transition-state theory on r2SCAN+rVV10 gives Mo(CO)6 adsorbed on clean a-HfO₂ surface (A = 1.19 nm², P = 10 Pa) (remark: one patch of a glass that a learned potential made) a log10(equilibrium coverage) of the molecularly adsorbed species at 250 °C, as a fraction of sites and with reactions neglected of -3.2.